With r2SCAN+SOC, we obtain for TaW₂Mo [Immm] a N(E) within ~0.4 eV of E_F of 0.402 states/eV per atom. Calculations on BaCaAl₄O₈ [Pm] with DFT-PBEsol yield a lowest photon energy hν with α ≥ 10 μm⁻¹ of 5.251 eV, a reflectance R at λ = 589 nm of 9.972 %, a refractive index at a wavelength of 589 nm of 1.923, an imaginary part of the refractive index at 589 nm of 0.000, a refractive index at a wavelength of 193 nm of 2.277 and an imaginary part of the refractive index at 193 nm of 0.342. With hybrid DFT (HSE06), we obtain for the SrPb₄Se₅ (010) surface [Immm] (12.2 Å slab) a computed min. direct gap of 1.714 eV. Calculations on the BaSr₃Sb₂O (100) surface [I4mm] (12.4 Å slab) with r2SCAN+D4 (remark: doubtful: it includes the strain energy of another functional's geometry) yield a surface energy of 0.86 J m⁻². With DFT (r2SCAN), we obtain for the TiCrC (11-20) surface [R3m] (8.9 Å slab) a mean nearest-neighbour (NN) spacing of 1.960 angstrom, a height difference between the highest and lowest nuclei in the film of 7.562 angstrom and a minimum interatomic distance of 1.859 angstrom. With DFT (r2SCAN), we obtain for substitutional Bi on the Te site (Bi_Te) in AgCu₂SbTe₄ [I-42m] (on 1 of 20 sublattice sites) a N(E) within ~0.4 eV of E_F of 0.328 states/eV per atom. With DFT-PBEsol, we obtain for the Ti₂AlC (11-20) surface [R3m] (9.1 Å slab) a workfunction of 3.11 eV. Calculations on Sr2Pd3 [C2/c] with hybrid DFT (HSE06) yield a N(E) within ~0.4 eV of E_F of 0.216 states/eV per atom.